DFT results

With DFT-r2SCAN, we obtain for V6RuIr5 (Cmmm) a states at Fermi level with spin-orbit coupling of 0.98 per eV per atom and a cohesive energy with spin-orbit coupling of 5.98 eV/atom. Calculations on La3Ir7Zn2 (R-3m) with DFT-r2SCAN yield a states at Fermi level with spin-orbit coupling of 0.39 per eV per atom and a cohesive energy with spin-orbit coupling of 5.61 eV/atom.